Simulation summary

Q: What does PBEsol give for CoFe (Cmme) (+1.12% shear strain between [010] and [100])?
A: The D(E) averaged from about 0.2 eV below to about 0.2 eV above E_F is 1.135 states/eV per atom, the mean magnitude of the group velocity on the Fermi surface is 2.704 10⁵ m/s, the electron spin polarization in an energy window around E_F is -58.69 %, the maximum atom-resolved spin moment is 2.414 μB, the total energy per atom referenced to zero strain is 0.622 meV per atom and the shear stress τ is 1.574 GPa.
When unstrained Fe0.5Co0.5 (alloy) is measured, the ordered moment is 2.9 μB (for Fe, neutron diffraction).

Task: estimate the rev-vdW-DF2 result for ZrCu3S4 (P-43m) (-1% biaxial strain in the (001) plane).
Answer: D(E) averaged from about 0.2 eV below to about 0.2 eV above E_F 1.015 states/eV per atom

Task: estimate the r2SCAN result for MoAs2 (Cmc2_1).
Answer: D(E) averaged from about 0.2 eV below to about 0.2 eV above E_F 0.173 states/eV per atom

Task: estimate the vdW-DF2 result for SiGe2C (P3m1).
Answer: D(E) averaged from about 0.2 eV below to about 0.2 eV above E_F 0.252 states/eV per atom

Task: estimate the r2SCAN result for Ni3CoRu4 (Imm2) (at 20 GPa).
Answer: D(E) averaged from about 0.2 eV below to about 0.2 eV above E_F 0.939 states/eV per atom, electron spin polarization in an energy window around E_F 3.68 % and maximum atom-resolved spin moment 1.577 μB

Q: What does vdW-DF2 give for Al2FeSc6 (P-62m)?
A: The D(E) averaged from about 0.2 eV below to about 0.2 eV above E_F is 1.311 states/eV per atom.

Q: What does v2-sregTM give for GaAgMgBa (R3m)?
A: The D(E) averaged from about 0.2 eV below to about 0.2 eV above E_F is 0.676 states/eV per atom and the mean magnitude of the group velocity on the Fermi surface is 3.404 10⁵ m/s.

Q: What does HSE03 give for Mo5Ti3 (P4/mmm) (-1.2% biaxial strain in the (110) plane)?
A: The D(E) averaged from about 0.2 eV below to about 0.2 eV above E_F is 0.942 states/eV per atom, the total energy per atom referenced to zero strain is 2.783 meV per atom and the avg. in-plane stress (+ = tension) is -2.842 GPa.